MgV2O5 (Pmmn) by r2SCAN+U → formation energy -2.57 eV/atom
Gd3As2Te (C2/m) by r2SCAN → formation energy -1.74 eV/atom
rhombohedral germanium monoselenide (R3m) by r2SCAN+rVV10 → formation energy -0.19 eV/atom; vs measured: GeSe (Pnma): formation enthalpy = -50.3 kJ/mol (298.15 K, fluorine combustion calorimetry)
Sc6Se5 (C2/m) by r2SCAN → formation energy -1.61 eV/atom
ZnNi$_3$Ti$_2$ (P$\bar{3}$m1) by r2SCAN → formation energy -0.39 eV/atom
V$_3$Ta$_2$C$_4$ (C2/m) by r2SCAN → formation energy -0.59 eV/atom
Cr$_4$SiSe$_8$ (F$\bar{4}$3m) by r2SCAN → formation energy -0.72 eV/atom
FeCa$_3$O$_6$ (R$\bar{3}$) by r2SCAN → formation energy -2.34 eV/atom
Ni$_9$Cr$_2$Ti (P4/mmm) by PBEsol → formation energy -0.16 eV/atom
CaNi3 (R-3m) by r2SCAN → formation energy -0.12 eV/atom
FeCaLiN$_2$ (P2$_1$/c) by r2SCAN → formation energy -0.76 eV/atom
Ba$_5$Sb$_2$O$_2$ (P4/mmm) by r2SCAN+rVV10 → formation energy -2.00 eV/atom
CuMg$_2$ (Fddd) by r2SCAN → formation energy -0.10 eV/atom; vs measured: formation enthalpy = -6.95 kcal/mol, or -0.1 eV/atom (298 K)
Sn$_2$TiO$_6$ (Pbcn), NSP calculation by r2SCAN → formation energy -2.33 eV/atom
AlCo$_4$Mn$_3$ (Im$\bar{3}$m) by r2SCAN → formation energy -0.23 eV/atom
Bi2Sn3Se6 (Cmcm) by optB86b-vdW → formation energy -0.41 eV/atom
RuLa$_2$N$_3$ (Immm) by r2SCAN → formation energy -1.11 eV/atom
YTaGe (P4/nmm) by r2SCAN → formation energy -0.70 eV/atom
dehydroxylated pyrophyllite (Al$_2$Si$_4$O$_{11}$) (P$\bar{1}$) by r2SCAN+rVV10 → formation energy -3.10 eV/atom
CrFeMgO$_4$ (Imma) by r2SCAN+U → formation energy -2.35 eV/atom
L12 Co$_3$Ta (Pm$\bar{3}$m) by r2SCAN → formation energy -0.08 eV/atom
MnBa$_2$TeO$_6$ (Fm$\bar{3}$m) by r2SCAN+U → formation energy -2.41 eV/atom
Ba3Sc4O9 (R-3m) by r2SCAN+rVV10 → formation energy -3.59 eV/atom
half-Heusler magnesium silver antimonide by r2SCAN → formation energy -0.25 eV/atom
Ca$_2$Si$_2$AsP$_3$ (Cmm2) by r2SCAN → formation energy -0.48 eV/atom
Y$_3$N$_2$ (R$\bar{3}$m) by r2SCAN → formation energy -1.54 eV/atom
Al$_2$MgGeN$_4$ (I$\bar{4}$2m) by r2SCAN → formation energy -1.15 eV/atom
ilmenite-type ZnSnO3 (R-3) by r2SCAN → formation energy -1.72 eV/atom
Hf$_7$CeO$_{16}$ (P1) by r2SCAN → formation energy -3.75 eV/atom
Ti5S4 (I4/m) by r2SCAN → formation energy -1.42 eV/atom
In$_3$ScS$_6$ (R3) by r2SCANh → formation energy -1.12 eV/atom
rhodium metal (Rh) by r2SCAN → formation energy 0.00 eV/atom